First-principles data

According to MS0, ScVO4 (scandium orthovanadate) [Cmcm] (remark: doubtful) has a hole effective mass (harmonic mean over directions) of 1.923 m0.
According to HSE06, Ta5V [P4/mmm] (uniaxial [110] strain of +3%) has a lowest q = 0 optical phonon frequency ν_opt (minus sign if imaginary) of 37.57 cm⁻¹.
According to HSE06+D3, XeF2 (xenon(II) fluoride) [I4/mmm] has a lowest q = 0 optical phonon frequency ν_opt (minus sign if imaginary) of 100.9 cm⁻¹.
At the LDA level, Rb2NaP [P63/mmc] (biaxially strained by +0.75% in the (0001) plane) shows a lowest q = 0 optical phonon frequency ν_opt (minus sign if imaginary) of 53.89 cm⁻¹.